Simulation summary

BaH2 (Pnma, No. 62) by DFT-PBEsol -> formation enthalpy -0.5 eV per atom [experiment: formation enthalpy = -172 kJ/mol (α, PbCl2 type, 298 K)]
SnHfO4 (P21/m, No. 11) by MACE-MPA-0 (machine-learned potential) -> formation enthalpy -2.7 eV per atom